monoclinic HfO2(010) between TiN(001) electrodes, N atom (bonded to 5 Ti at 2.04 to 2.09 Å; 2.7 Å from the defect's centre; 2.2 Å into the electrode from the electrode's outer plane) at Si on Ti's site (0.5 Å outside the electrode's outer plane) in a stack
functional: r2SCAN
remark: one small model of the interface; the stack has a lower, rebuilt form
Bader atomic charge QB(N) in the electronic ground state: -1.72 e

reaction Cu(hfac)(cod)(g) + 2 Al(C2H5)3(g) → CuAl(s) + Al(C2H5)2(hfac)(g) + cod(g) + 2 C2H4(g) + 2 C2H6(g), cod: 1,5-cyclooctadiene, hfac: hexafluoroacetylacetonate
functional: ωB97M-V with measured sublimation enthalpies and rev-vdW-DF2's formation energy of the solid
remark: this method missed its lab check
ΔH(298 K) of reaction: -2.12 eV

the reactant complex of the gas-phase abstraction Ta(CH3O)5 + Cl → Ta(CH3O)4(HCHO) + HCl, doublet
functional: ωB97M-V//ωB97X-D3(BJ)
remark: not checked against measurements
enthalpy relative to the separated reactants at 298 K: -88.8 kJ/mol

cubic boron nitride (space group F-43m, cubic), interstitial Hf (Hf_i) diffusion, path: the lowest for long-range travel, charge +2
functional: r2SCAN
remark: not checked against measurements
migration energy Em at ΔV/V0 = -1.5% (hydrostatic): 3.843 eV
migration energy Em at ΔV/V0 = +1.5% (hydrostatic): 3.906 eV
diffusion barrier with -2% equibiaxial strain applied in the (001) plane (most favourable orientation): 4.344 eV
diffusion barrier with +2% equibiaxial strain applied in the (001) plane (most favourable orientation): 4.059 eV
Em under [110] uniaxial stress at -1% strain (most favourable orientation): 4.016 eV
Em under [110] uniaxial stress at +1% strain (most favourable orientation): 3.826 eV

amorphous GaZnO_x (Ga/Zn = 1/5), Zn atom (bonded to 4 O; 3.18 Å from the defect) at interstitial H (charge -1; as H on metal; nearest metals Zn at 1.7 Å, Ga at 1.8 Å, Zn at 2.2 Å, Zn at 3.0 Å and Zn at 3.1 Å)
functional: r2SCAN
remark: not checked against measurements; a learned potential made the glass; usually not the lowest form at this charge; without the cell's charged background, about 0.2 eV higher per unit of positive charge; with the core hole its sign may differ
Zn 1s XPS binding energy shift (initial-state approximation) referenced to the mean of all Zn sites in the defect-free film: -0.01 eV
initial-state Zn 1s core-level binding energy shift relative to the same atom in the defect-free structure: 0.09 eV

Ga at an Ti site in a-Ti42Si8N50, site-averaged
functional: r2SCAN
remark: not checked against measurements; a learned potential made the glass; only 2 sites gave a value; sites were chosen for an easy hop of the host's atom
E_bind to an adjacent Ti vacancy (> 0 for attraction): 0.12 eV

A-type lanthana, Fe substitutional on La, charge +1, spin 3, about Cs symmetry, nucleus: La with 7 O at 2.31 to 2.68 Å, 5.97 Å from the atom with the most spin
functional: DD-PBE0 on HSE06 geometries
remark: hardly checked against measurements for such a metal; the isotropic part lacks core polarization
A_iso(¹³⁹La): -0.90 MHz
axial component T of the ¹³⁹La A-tensor (A∥ = a_iso + 2T): 4.45 MHz

ZnTe (space group F-43m), Nb on Zn's site, with the pure elements as reservoirs
functional: HSE06
remark: a hybrid suits this metal reservoir poorly; not checked against measurements
formation energy ΔEf with the Fermi level at the center of the bandgap: 2.27 eV
stable charge state q at midgap EF: 1 e
E_form at the VBM (q = +1): 1.11 eV
E_form at the VBM (q = 0): 2.51 eV
E_form at the VBM (q = -2): 6.99 eV